Simulation summary

Crystal; Symmetry; System; Functional; Result
LaFeF6(001) surface; Fm-3m; film thickness 8.5 Å; HSE12; theoretical Eg 5.8 eV
CrFe3Sb4; P-3m1; -; r2SCAN; "density of states N(E) averaged over approximately EF ± 0.2 eV 1.005 states/eV per atom; spin polarisation of the electronic states near the Fermi level -55.64 %; maximum site-projected spin moment 3.069 μ_B"